Compound, System, Functional, Remark, Deformation energy of the surface [eV], Deformation energy of the adsorbate [eV], Interaction energy of the deformed adsorbate and surface [eV], Nonlocal dispersion term of the adsorption energy [eV], Zero-point energy change on adsorption [eV], Highest harmonic wavenumber of the adsorbate [cm-1]
HF adsorbed on α-cristobalite SiO2(101) with 2.4 OSiMe3 and 2.4 OH per nm², "coverage 0.61 per nm², intact", r2SCAN+rVV10, one of several forms of this termination, 0.11, 0.03, -0.82, -0.10, 0.08, 3373